Computed values

Calculations on orthorhombic Br4 Cs1 F4 Rb3 (Amm2) with LDA (remark: doubtful: it includes the strain energy of another functional's geometry) yield an alloy formation enthalpy from the I4/mmm parent compounds RbBrF and CsBrF of 6.777 meV/atom.